Computed values

Task: estimate the HSE06 result for SnSi2Ge3 [P2_1, #4].
Answer: calculated widest gap near the Fermi level 0.978 eV and calculated gap between filled and empty levels 0.978 eV

Task: estimate the HSE06 result for a neutral vacancy on the hydrogen sublattice (VH) in BaHAt [P4/nmm, #129] (cell size N_atoms = 24).
Answer: calculated widest gap near the Fermi level 2.077 eV, calculated gap between filled and empty levels 1.232 eV, net spin moment of the cell 1 μB and largest spin moment on one atom 0.027 μB

Q: What does GGA-PBEsol give for CrAgO3F [C2/m, #12]?
A: The calculated widest gap near the Fermi level is 1.420 eV and the calculated gap between filled and empty levels is 1.420 eV.

Q: What does DD-r2SCANH give for Al2Ir2Fe2TiZr [P-4m2, #115]?
A: The calculated widest gap near the Fermi level is 0.816 eV and the calculated gap between filled and empty levels is 0.816 eV.

Q: What does HSE06 give for Sn2Si5 [C2/m, #12]?
A: The calculated widest gap near the Fermi level is 0.666 eV and the calculated gap between filled and empty levels is 0.666 eV.

Task: estimate the TPSSh result for AlIn2PAs2 [I-4m2, #119].
Answer: calculated widest gap near the Fermi level 1.331 eV and calculated gap between filled and empty levels 1.331 eV

Task: estimate the HSE06 result for Mg substituting for Ag in AgGaPtO4 [Imma] (1 in 4).
Answer: calculated widest gap near the Fermi level 1.820 eV and calculated gap between filled and empty levels 0.000 eV

Q: What does LC-ωPBE give for I substituting for Br (4-fold site) in RbBr2Cl [P-1] (1 in 12) (remark: doubtful: the step to a band edge, which was taken from another method's bands, may not hold here)?
A: The calculated widest gap near the Fermi level is 8.183 eV and the calculated gap between filled and empty levels is 8.183 eV.

Q: What does M06-SX give for Cu2ZnSnSe4 (CZTSe) [I-42m, #121] (remark: doubtful)?
A: The calculated widest gap near the Fermi level is 0.902 eV.
Experimentally, Cu2ZnSnSe4 (kesterite, I-4) has a band gap of 1.0 eV (approximate value).

Task: estimate the HSE06 result for O substituting for N (site 2 of 8) in InAl3N4 [Pm] (1 in 16).
Answer: calculated widest gap near the Fermi level 1.783 eV, calculated gap between filled and empty levels 0.477 eV, net spin moment of the cell 1 μB and largest spin moment on one atom 0.110 μB

Task: estimate the HSE06 result for Ta substituting for Nb in RbNbAsO5Cl [P4/nmm] (1 in 4).
Answer: calculated widest gap near the Fermi level 4.937 eV and calculated gap between filled and empty levels 4.937 eV

Q: What does HSE03 give for Te substituting for S (next to 1 Sb) in a sheet of SbS2 (1 in 20) (remark: doubtful: the cells may differ in a second way, such as a distortion that only some of them made, so their differences needn't come from the stated change)?
A: The calculated widest gap near the Fermi level is 1.944 eV and the calculated gap between filled and empty levels is 1.944 eV.